Relaxed structures from a DFT study of a Si vacancy near the interface of SiO2 on 4H-SiC(1-100)

They can include metastable forms and reference structures, such as a clean host or a free molecule. Learned potentials proposed many of the starting structures, and made any amorphous part.

A periodic cell (C80H4O69Si111, charge -3, net moment 1 μB), relaxed in r2SCAN:
264
Lattice="12.3112 0 0 0 10.0772 0 -0.1149 0.7693 25.09" pbc="T T T"
Si 1.705 5.298 0.03
C 4.624 7.446 0.137
C 7.762 7.065 0.23
C 1.532 7.194 0.174
H 3.029 10.048 0.213
Si 7.564 5.157 0.254
Si 10.788 5.132 0.387
C 10.761 7.028 0.374
Si 6.126 7.78 1.016
Si 3.066 2.786 1.091
C 9.179 4.551 1.149
Si 0.017 7.722 1.15
Si 3.137 7.761 1.069
Si 0.009 2.702 1.16
Si 6.136 2.75 1.176
C 6.186 4.528 1.193
C 0.009 4.562 1.215
Si 9.226 7.748 1.193
C 3.027 9.649 1.238
C 9.217 9.645 1.199
C 12.25 9.609 1.206
C 6.213 9.69 1.174
Si 9.208 2.714 1.256
C 2.838 4.575 1.301
Si 1.501 0.205 2.046
Si 4.613 0.207 2.006
C 1.538 2.081 2.032
C 4.575 2.096 2.009
Si 7.691 0.203 2.099
Si 10.747 0.185 2.098
C 7.684 2.071 2.109
C 10.771 2.077 2.094
Si 6.122 5.21 2.841
Si -0.003 5.197 2.934
Si 9.19 5.203 2.924
Si 3.057 5.259 2.942
C -0.002 7.102 2.943
C 3.074 7.142 2.91
C 6.163 7.124 2.86
C 9.225 7.108 2.959
Si 1.532 2.719 3.797
Si 4.585 2.721 3.777
Si 7.676 2.724 3.834
Si 10.761 2.711 3.837
C 4.595 4.604 3.825
C 10.745 4.596 3.848
Si 1.54 7.745 3.799
Si 4.623 7.748 3.755
Si 7.669 7.732 3.797
Si 10.77 7.729 3.821
C 1.511 9.634 3.84
C 4.612 9.64 3.813
C 1.519 4.603 3.884
C 7.668 4.607 3.858
C 7.688 9.62 3.866
C 10.754 9.619 3.87
Si -0.014 0.188 4.718
Si 3.065 0.188 4.683
Si 6.139 0.191 4.695
Si 9.219 0.186 4.73
C -0.009 2.084 4.727
C 3.059 2.083 4.707
C 6.127 2.085 4.702
C 9.223 2.081 4.745
Si 1.515 5.228 5.622
Si 4.601 5.228 5.572
Si 7.679 5.228 5.595
Si 10.748 5.224 5.6
C 1.524 7.124 5.618
C 4.61 7.127 5.583
C 7.683 7.122 5.607
C 10.761 7.118 5.62
Si -0.021 2.711 6.481
Si 3.055 2.71 6.46
Si 6.135 2.709 6.45
Si 9.224 2.711 6.495
C 3.065 4.599 6.516
C 6.131 4.596 6.487
C 9.222 4.599 6.52
C 12.277 4.599 6.527
Si -0.017 7.744 6.494
Si 3.073 7.744 6.471
Si 6.144 7.747 6.464
Si 9.22 7.745 6.484
C -0.02 9.633 6.513
C 3.059 9.634 6.489
C 6.143 9.635 6.492
C 9.226 9.634 6.52
C 4.599 2.081 7.34
Si 4.6 10.263 7.347
C 1.51 2.082 7.372
C 7.674 2.083 7.369
C 10.765 2.091 7.417
Si 1.52 10.265 7.368
Si 7.681 10.266 7.366
Si 10.762 10.269 7.394
Si 6.132 5.227 8.235
Si 3.064 5.225 8.28
Si 9.22 5.231 8.272
Si 12.27 5.228 8.287
C -0.028 7.122 8.303
C 3.071 7.121 8.283
C 6.153 7.12 8.258
C 9.222 7.125 8.284
Si 1.498 2.701 9.126
Si 4.603 2.707 9.078
Si 7.672 2.711 9.121
C 7.664 4.599 9.119
Si 4.63 7.734 9.141
C 4.605 9.619 9.134
Si 10.761 2.717 9.189
C 1.499 4.591 9.168
C 4.617 4.596 9.187
C 10.737 4.609 9.238
Si 1.524 7.745 9.153
Si 7.684 7.75 9.151
Si 10.741 7.752 9.184
C 1.511 9.633 9.167
C 7.688 9.636 9.157
C 10.765 9.641 9.19
C 3.062 2.05 9.927
C 6.118 2.073 9.973
C 9.204 2.083 10.037
Si 3.069 10.229 10.009
Si 6.137 10.265 9.995
Si 9.224 10.276 10.046
C -0.004 2.101 10.123
Si -0.014 10.274 10.083
Si 1.491 5.238 10.92
Si 7.655 5.237 10.854
C 1.526 7.129 10.946
C 4.67 7.116 10.944
Si 4.654 5.222 10.985
Si 10.725 5.261 11.027
C 7.688 7.136 10.951
C 10.72 7.154 11.01
Si 3.043 2.703 11.614
Si 6.076 2.678 11.715
Si 9.216 2.69 11.8
C 3.039 4.59 11.761
C 9.128 4.567 11.796
Si 3.116 7.698 11.783
Si -0.021 7.766 11.816
Si 6.18 7.802 11.836
C 3.08 9.571 11.808
C 6.144 9.677 11.774
C 9.226 9.695 11.846
Si -0.008 2.757 11.929
C 6.213 4.551 11.876
C -0.038 4.652 11.941
Si 9.183 7.818 11.88
C -0.013 9.629 11.891
C 4.523 2.093 12.602
C 7.61 2.118 12.643
C 1.618 2.054 12.655
C 10.742 2.089 12.727
Si 1.572 10.228 12.688
Si 4.598 10.278 12.658
Si 7.655 10.329 12.677
Si 10.766 10.292 12.787
O 8.701 4.94 13.174
O 3.28 6.927 13.246
O -0.059 7.111 13.327
Si 7.156 4.444 13.532
Si 2.987 5.336 13.459
O 6.385 7.496 13.473
O 8.979 7.564 13.521
Si 0.083 5.51 13.616
H 10.674 2.475 13.753
O 7.314 2.831 13.902
O 2.127 2.521 13.963
Si 3.771 2.776 14.128
H 4.632 9.828 14.067
O 1.561 5.247 14.213
O 1.71 9.744 14.233
O 7.616 9.723 14.198
O 4.003 4.406 14.341
Si 7.659 8.093 14.341
O 10.815 9.819 14.362
O 11.361 5.098 14.79
O 6.649 5.11 14.882
O 4.207 2.084 15.499
O 2.785 7.769 15.735
Si 1.749 9.022 15.671
O 7.648 7.812 15.935
Si 11.176 9.409 15.889
O 0.23 8.527 15.969
O 10.973 3.099 16.431
Si 11.286 4.687 16.351
Si 6.081 5.184 16.388
O 5.064 6.446 16.419
O 9.952 8.663 16.6
O 11.495 0.627 16.778
Si 3.982 7.56 16.824
O 2.263 10.118 16.763
Si 4.157 2.856 16.922
O 5.43 3.825 16.978
O 2.889 3.848 17.06
O 0.398 4.939 17.116
O 10.066 5.452 17.064
O 4.616 9.063 17.075
Si 8.498 8.361 17.247
O 7.371 5.299 17.304
Si 11.633 2.042 17.469
O 0.867 2.441 17.731
Si 3.574 10.165 17.735
Si 1.479 3.942 17.833
O 4.142 1.597 17.945
O 7.773 9.66 17.935
Si 8.765 5.542 18.034
O 3.258 7.125 18.201
O 8.669 7.155 18.351
O 10.922 2.131 18.901
O 8.867 4.365 19.151
O 3.187 9.598 19.195
O 1.769 4.379 19.346
Si 7.991 10.213 19.497
Si 3.332 8.013 19.572
O 9.563 9.8 19.617
O 7.839 1.801 19.755
O 4.814 7.762 20.129
Si 8.493 3.263 20.335
O 11.675 8.185 20.33
O 2.047 7.596 20.409
O 6.986 9.313 20.422
Si 11.199 2.161 20.51
Si 1.127 4.368 20.845
Si 10.639 9.376 20.759
O 0.102 3.123 20.9
O 11.499 0.657 21.02
O 0.322 5.771 21.013
O 9.832 2.775 21.101
Si 0.59 7.371 21.073
Si 6.079 8.091 21.103
O 6.889 6.691 21.27
O 7.719 4.206 21.42
O 2.308 4.101 21.913
O 9.646 8.964 21.941
Si 7.764 5.666 22.209
O 9.221 6.429 22.303
O 5.466 8.479 22.502
O 0.648 7.941 22.552
O 2.951 9.115 23.04
Si 9.362 7.871 23.087
Si 2.388 4.514 23.499
Si 1.465 8.843 23.628
O 7.324 5.458 23.743
Si 4.472 9.049 23.662
O 0.747 10.328 23.661
O 5.008 10.637 23.67
O 7.676 0.914 23.868
O 10.493 0.852 23.896
O 2.99 5.961 23.852
O 7.988 8.211 23.901
O 0.894 4.959 24.011
O 10.652 8.107 24.033
H 10.661 5.493 24.064
O 2.928 3.309 24.514
Si 11.98 1.023 24.592
Si 6.193 1.171 24.573
Si 9.084 1.208 24.632
O 12.195 2.626 24.805
O 6.04 2.779 24.781
O 9.115 2.828 24.845

A periodic cell (C80H4O69Si111, charge +2), relaxed in HSE06:
264
Lattice="12.3112 0 0 0 10.0772 0 -0.1149 0.7693 25.09" pbc="T T T"
Si 7.512 5.161 0.123
C 7.721 7.073 0.145
H 2.999 9.993 0.179
Si 10.724 5.131 0.341
Si 1.532 5.267 0.335
C 1.509 7.152 0.288
C 4.46 4.652 0.401
C 10.726 7.023 0.353
Si 6.125 7.852 0.935
C 5.846 4.582 1.016
C 9.078 4.549 1.102
C 6.164 9.712 1.131
Si 12.278 2.637 1.16
Si 3.013 2.664 1.172
Si 6.075 2.656 1.166
Si 9.169 2.705 1.213
C 0.011 4.526 1.163
C 3.188 4.623 1.177
Si 12.239 7.749 1.216
Si 9.183 7.753 1.186
C 3.043 9.642 1.215
C 12.231 9.624 1.204
C 9.181 9.652 1.169
Si 2.874 7.834 1.289
Si 4.607 0.193 2.05
C 4.543 2.07 2.031
Si 1.461 0.187 2.083
Si 7.663 0.201 2.087
Si 10.705 0.183 2.099
C 1.503 2.075 2.057
C 7.62 2.105 2.063
C 10.725 2.083 2.062
C 6.083 7.13 2.757
Si 6.042 5.229 2.869
Si 9.143 5.215 2.897
Si 12.266 5.191 2.949
C 3.044 7.107 2.941
C 9.18 7.109 2.926
Si 3.067 5.213 2.981
C 12.262 7.091 2.953
Si 1.493 2.697 3.845
Si 4.559 2.696 3.834
Si 7.632 2.715 3.833
Si 10.72 2.702 3.833
C 1.506 4.586 3.819
C 4.574 4.59 3.836
C 7.598 4.604 3.764
C 10.701 4.589 3.79
Si 7.633 7.742 3.775
Si 10.714 7.73 3.842
Si 4.598 7.753 3.797
C 1.484 9.623 3.833
C 4.581 9.631 3.807
C 7.647 9.627 3.827
C 10.717 9.62 3.846
Si 1.465 7.74 3.863
Si 3.033 0.177 4.718
Si 6.115 0.184 4.718
Si 9.183 0.182 4.734
Si 12.253 0.181 4.736
C 3.027 2.072 4.704
C 6.1 2.075 4.69
C 9.178 2.082 4.703
C 12.259 2.078 4.705
Si 1.492 5.218 5.622
Si 4.573 5.224 5.613
Si 7.63 5.229 5.573
Si 10.714 5.223 5.587
C 1.495 7.111 5.612
C 4.584 7.118 5.564
C 7.635 7.12 5.55
C 10.723 7.113 5.598
Si 3.024 2.7 6.487
Si 6.11 2.702 6.47
Si 9.189 2.705 6.49
Si 12.254 2.703 6.489
C 3.033 4.591 6.493
C 6.106 4.589 6.461
C 9.179 4.595 6.456
C 12.249 4.593 6.477
Si 3.045 7.739 6.492
Si 6.119 7.745 6.474
Si 9.181 7.743 6.479
Si 12.254 7.739 6.51
C 3.031 9.625 6.478
C 6.116 9.63 6.474
C 9.193 9.631 6.49
C 12.261 9.626 6.493
C 4.572 2.074 7.321
C 7.648 2.077 7.345
C 1.476 2.076 7.351
C 10.729 2.086 7.385
Si 1.487 10.259 7.382
Si 4.575 10.258 7.36
Si 7.656 10.262 7.375
Si 10.73 10.264 7.399
Si 6.109 5.223 8.237
C 6.131 7.114 8.231
C 9.19 7.12 8.247
Si 3.036 5.22 8.29
Si 9.19 5.228 8.253
Si 12.244 5.223 8.278
C 3.048 7.113 8.263
C 12.256 7.115 8.278
Si 1.469 2.695 9.13
Si 4.578 2.703 9.082
Si 7.65 2.706 9.121
C 1.47 4.585 9.14
C 7.643 4.593 9.083
Si 4.61 7.73 9.142
Si 7.661 7.748 9.148
C 1.486 9.626 9.148
C 4.583 9.613 9.113
C 7.668 9.632 9.135
Si 10.736 2.711 9.184
C 4.594 4.592 9.156
C 10.711 4.603 9.193
Si 1.497 7.74 9.153
Si 10.712 7.746 9.179
C 10.741 9.635 9.167
C 3.036 2.044 9.9
C 6.096 2.068 9.946
C 9.182 2.077 10.008
Si 3.046 10.225 10.006
Si 6.116 10.263 9.99
Si 9.204 10.273 10.046
C -0.031 2.095 10.099
Si -0.038 10.268 10.087
Si 7.637 5.234 10.835
Si 1.466 5.233 10.916
C 1.505 7.123 10.922
C 4.657 7.112 10.919
C 7.67 7.133 10.923
Si 4.638 5.219 10.976
Si 10.705 5.255 11.011
C 10.696 7.149 10.978
Si 3.023 2.697 11.604
Si 6.056 2.676 11.704
C 3.022 4.587 11.727
C 6.129 9.679 11.749
Si 9.199 2.683 11.784
C 6.198 4.549 11.838
C 9.11 4.561 11.764
Si 3.1 7.696 11.764
Si -0.045 7.759 11.803
Si 6.167 7.806 11.827
C 3.065 9.567 11.778
C 9.213 9.697 11.831
Si -0.025 2.749 11.924
C 12.251 4.646 11.92
Si 9.162 7.821 11.867
C -0.028 9.623 11.879
C 1.605 2.047 12.648
C 4.504 2.092 12.574
C 7.593 2.123 12.621
Si 4.582 10.28 12.639
C 10.723 2.087 12.705
Si 1.565 10.216 12.688
Si 7.639 10.335 12.662
Si 10.755 10.293 12.796
O 8.69 4.945 13.114
O 3.275 6.927 13.213
O 12.213 7.095 13.298
Si 2.982 5.337 13.434
Si 7.152 4.45 13.502
O 6.382 7.51 13.451
O 8.964 7.569 13.493
Si 0.072 5.504 13.615
H 10.652 2.481 13.727
O 2.116 2.529 13.923
O 7.305 2.839 13.855
H 4.622 9.826 14.043
Si 3.756 2.783 14.111
O 1.559 5.253 14.172
O 1.75 9.693 14.208
O 7.602 9.731 14.174
O 3.997 4.407 14.3
Si 7.654 8.105 14.328
O 10.835 9.844 14.37
O 6.642 5.137 14.831
O 11.411 5.083 14.829
O 4.198 2.099 15.476
Si 1.789 8.997 15.665
O 2.814 7.733 15.776
O 7.671 7.842 15.923
Si 11.21 9.43 15.899
O 0.259 8.54 15.963
Si 11.391 4.693 16.399
Si 6.151 5.166 16.365
O 11.068 3.112 16.502
O 5.12 6.415 16.472
O 9.979 8.697 16.612
O 2.324 10.107 16.731
O 11.546 0.63 16.814
Si 4.032 7.531 16.841
Si 4.245 2.852 16.907
O 5.54 3.785 16.937
O 3.019 3.882 17.127
O 10.196 5.477 17.128
O 4.664 9.033 17.086
O 0.508 4.936 17.17
O 7.49 5.257 17.213
Si 8.529 8.36 17.234
Si 11.763 2.04 17.488
O 1.004 2.427 17.716
Si 3.633 10.167 17.692
O 4.232 1.579 17.913
Si 1.593 3.929 17.853
Si 8.839 5.542 17.997
O 7.81 9.638 17.99
O 3.348 7.118 18.261
O 8.687 7.146 18.333
O 11.141 2.148 18.973
O 8.914 4.383 19.152
O 3.228 9.632 19.174
O 1.871 4.311 19.41
Si 8.069 10.216 19.508
Si 3.386 8.069 19.564
O 9.641 9.802 19.645
O 7.951 1.793 19.794
Si 8.61 3.26 20.301
O 4.826 7.862 20.259
O 11.751 8.176 20.427
O 2.139 7.671 20.488
O 7.068 9.347 20.519
Si 11.346 2.189 20.569
Si 10.716 9.398 20.769
Si 1.289 4.338 20.903
O 11.562 0.668 21.109
O 9.963 2.84 21.1
O 0.274 3.096 21.102
O 0.511 5.751 21.121
Si 0.69 7.364 21.094
Si 6.162 8.113 21.105
O 6.949 6.699 21.248
O 7.802 4.175 21.423
O 2.555 4.155 22.006
O 9.707 8.967 21.956
Si 7.8 5.636 22.132
O 9.24 6.398 22.381
O 0.749 7.894 22.62
O 5.596 8.363 22.629
Si 9.399 7.871 23.054
O 3.08 8.881 23.373
Si 2.762 4.427 23.57
O 7.247 5.456 23.67
Si 1.485 8.783 23.702
Si 4.645 9.044 23.698
O 0.851 10.291 23.748
O 4.994 10.633 23.686
O 7.667 0.929 23.855
O 10.526 0.854 23.908
O 1.574 5.456 23.919
O 8.034 8.238 23.91
H 10.684 5.467 24.029
O 10.673 8.09 24.046
O 4.219 5.231 24.194
Si 6.209 1.202 24.535
Si 12.011 1.022 24.573
Si 9.097 1.211 24.596
O 2.814 3.173 24.615
O 5.968 2.797 24.742
O -0.067 2.639 24.779
O 9.095 2.828 24.81

A periodic cell (C80H4O69Si111, charge +1, net moment 1 μB), relaxed in HSE06:
264
Lattice="12.3112 0 0 0 10.0772 0 -0.1149 0.7693 25.09" pbc="T T T"
Si 7.5 5.173 0.13
C 7.716 7.078 0.151
H 3.018 9.965 0.195
Si 1.519 5.277 0.349
C 1.5 7.147 0.322
C 4.441 4.678 0.419
Si 10.717 5.133 0.354
C 10.723 7.024 0.365
Si 6.058 7.857 0.838
C 5.836 4.589 1.022
C 9.068 4.547 1.108
C 6.152 9.722 1.117
Si 12.275 2.631 1.17
Si 3.004 2.667 1.184
Si 6.065 2.664 1.169
Si 9.164 2.704 1.22
C -0.001 4.52 1.175
C 3.171 4.616 1.195
Si 9.172 7.749 1.181
Si 12.253 7.736 1.218
C 3.035 9.619 1.235
C 12.226 9.615 1.216
C 9.177 9.651 1.174
Si 3.003 7.754 1.264
Si 4.593 0.184 2.04
C 4.538 2.069 2.035
Si 1.473 0.164 2.078
Si 7.646 0.196 2.077
Si 10.702 0.176 2.101
C 1.495 2.063 2.065
C 7.613 2.104 2.065
C 10.719 2.078 2.07
C 6.067 7.134 2.742
Si 6.028 5.241 2.867
Si 9.132 5.215 2.898
C 9.169 7.107 2.928
Si 3.051 5.221 2.996
Si 12.256 5.189 2.955
C 3.009 7.102 2.995
C 12.25 7.085 2.965
Si 1.484 2.691 3.844
Si 4.551 2.695 3.831
Si 7.622 2.714 3.83
Si 10.712 2.699 3.835
C 1.492 4.578 3.832
C 4.565 4.586 3.842
C 7.586 4.604 3.768
C 10.688 4.586 3.797
Si 4.58 7.744 3.79
Si 7.609 7.738 3.757
Si 10.705 7.725 3.84
C 1.474 9.617 3.843
C 4.575 9.628 3.809
C 7.637 9.625 3.824
Si 1.464 7.729 3.867
C 10.707 9.616 3.852
Si 3.025 0.171 4.712
Si 6.104 0.179 4.712
Si 9.171 0.178 4.728
Si 12.247 0.175 4.733
C 3.019 2.068 4.708
C 6.093 2.072 4.693
C 9.168 2.079 4.706
C 12.248 2.073 4.712
C 7.624 7.12 5.548
Si 1.48 5.218 5.624
Si 4.564 5.223 5.61
Si 7.619 5.229 5.569
Si 10.703 5.221 5.586
C 1.476 7.109 5.63
C 4.577 7.117 5.572
C 10.711 7.111 5.604
Si 3.016 2.698 6.482
Si 6.101 2.7 6.465
Si 9.179 2.703 6.487
Si 12.244 2.7 6.487
C 3.024 4.589 6.498
C 6.098 4.587 6.464
C 9.168 4.594 6.46
C 12.236 4.59 6.484
Si 3.033 7.735 6.49
Si 6.109 7.743 6.47
Si 9.169 7.741 6.474
Si 12.242 7.735 6.513
C 3.023 9.623 6.48
C 6.108 9.629 6.475
C 9.182 9.629 6.491
C 12.25 9.623 6.498
C 4.564 2.073 7.322
C 7.639 2.076 7.347
C 1.467 2.074 7.353
C 10.718 2.084 7.388
Si 1.478 10.256 7.377
Si 4.566 10.255 7.355
Si 7.647 10.261 7.37
Si 10.72 10.262 7.394
Si 6.102 5.223 8.233
Si 9.181 5.227 8.25
C 6.124 7.114 8.234
C 9.18 7.119 8.249
Si 3.028 5.219 8.287
Si 12.234 5.222 8.276
C 3.04 7.113 8.268
C 12.245 7.114 8.286
Si 1.461 2.694 9.125
Si 4.571 2.703 9.077
Si 7.642 2.705 9.118
C 1.461 4.585 9.142
C 7.635 4.592 9.085
Si 4.603 7.729 9.139
Si 7.652 7.747 9.146
C 1.478 9.625 9.149
C 4.576 9.613 9.113
C 7.66 9.632 9.137
Si 10.727 2.71 9.181
C 4.587 4.592 9.159
C 10.701 4.602 9.196
Si 1.488 7.739 9.152
Si 10.702 7.745 9.178
C 10.732 9.634 9.168
C 3.029 2.044 9.9
C 6.088 2.068 9.947
C 9.173 2.077 10.01
Si 3.039 10.225 10
Si 6.109 10.263 9.987
Si 9.196 10.273 10.043
C -0.039 2.094 10.1
Si -0.046 10.267 10.082
Si 7.631 5.234 10.832
Si 1.46 5.233 10.913
C 1.497 7.124 10.925
C 4.651 7.113 10.92
C 7.663 7.134 10.926
Si 4.632 5.22 10.972
Si 10.697 5.255 11.008
C 10.689 7.149 10.98
Si 3.017 2.699 11.599
Si 6.05 2.677 11.7
C 3.016 4.587 11.726
C 6.123 9.68 11.749
Si 9.191 2.684 11.781
C 6.191 4.549 11.838
C 9.103 4.562 11.764
Si 3.094 7.697 11.76
Si -0.052 7.759 11.803
Si 6.161 7.807 11.826
C 3.06 9.568 11.776
C 9.208 9.698 11.832
Si -0.032 2.751 11.919
C 12.244 4.647 11.92
Si 9.156 7.821 11.865
C -0.034 9.624 11.879
C 1.599 2.051 12.645
C 4.497 2.093 12.573
C 7.586 2.124 12.62
Si 4.575 10.281 12.636
C 10.716 2.089 12.703
Si 1.56 10.221 12.68
Si 7.633 10.336 12.659
Si 10.751 10.295 12.793
O 8.685 4.944 13.115
O 3.27 6.928 13.21
O 12.205 7.095 13.3
Si 2.977 5.339 13.429
Si 7.146 4.449 13.497
O 6.378 7.514 13.453
O 8.961 7.571 13.494
Si 0.067 5.504 13.613
H 10.646 2.483 13.726
O 2.108 2.53 13.922
O 7.3 2.84 13.856
H 4.615 9.829 14.04
Si 3.749 2.786 14.108
O 1.555 5.256 14.171
O 1.749 9.712 14.205
O 7.598 9.734 14.173
O 3.991 4.41 14.299
Si 7.652 8.109 14.325
O 10.843 9.854 14.371
O 6.641 5.138 14.829
O 11.414 5.079 14.833
O 4.193 2.105 15.474
O 2.831 7.748 15.744
Si 1.801 9.008 15.655
O 7.678 7.847 15.92
Si 11.224 9.434 15.895
O 0.274 8.548 15.959
Si 11.398 4.692 16.404
Si 6.157 5.169 16.364
O 11.075 3.111 16.512
O 5.125 6.417 16.468
O 10 8.678 16.596
O 2.337 10.111 16.727
O 11.548 0.63 16.823
Si 4.035 7.536 16.823
Si 4.249 2.855 16.907
O 5.547 3.787 16.933
O 3.027 3.887 17.136
O 10.203 5.479 17.129
O 4.674 9.034 17.074
O 0.515 4.935 17.175
O 7.499 5.26 17.207
Si 8.548 8.365 17.223
Si 11.773 2.04 17.499
O 1.016 2.428 17.714
Si 3.646 10.167 17.69
O 4.245 1.58 17.908
Si 1.601 3.932 17.866
Si 8.845 5.547 17.999
O 7.861 9.663 17.965
O 3.315 7.126 18.223
O 8.694 7.153 18.325
O 11.163 2.156 18.985
O 8.922 4.39 19.151
O 3.246 9.628 19.168
O 1.879 4.314 19.419
Si 3.415 8.058 19.54
Si 8.114 10.222 19.494
O 9.685 9.804 19.64
O 7.987 1.8 19.785
O 4.893 7.83 20.136
Si 8.625 3.27 20.309
O 11.806 8.202 20.444
O 2.194 7.659 20.495
O 7.106 9.342 20.469
Si 11.364 2.204 20.585
Si 10.746 9.404 20.784
Si 1.308 4.357 20.922
Si 6.186 8.112 21.047
O 11.576 0.685 21.126
O 9.981 2.861 21.104
O 0.288 3.115 21.111
O 0.535 5.773 21.125
Si 0.741 7.385 21.119
O 6.973 6.698 21.223
O 7.811 4.18 21.425
O 2.569 4.178 22.019
O 9.726 8.958 21.951
Si 7.807 5.645 22.137
O 9.25 6.399 22.378
O 5.575 8.406 22.515
O 0.824 7.918 22.632
Si 9.408 7.871 23.062
O 3.147 8.877 23.475
Si 2.762 4.446 23.593
O 5.031 10.678 23.617
O 7.245 5.469 23.668
Si 4.745 9.063 23.707
Si 1.542 8.782 23.758
O 0.875 10.286 23.769
O 10.536 0.849 23.916
O 7.681 0.944 23.857
O 1.548 5.444 23.935
O 8.035 8.232 23.899
H 10.675 5.465 24.042
O 10.682 8.083 24.05
O 4.198 5.271 24.204
Si 6.211 1.224 24.522
Si 12.025 1.008 24.588
Si 9.107 1.211 24.605
O 2.82 3.181 24.622
O 5.979 2.821 24.739
O -0.067 2.63 24.788
O 9.11 2.83 24.816
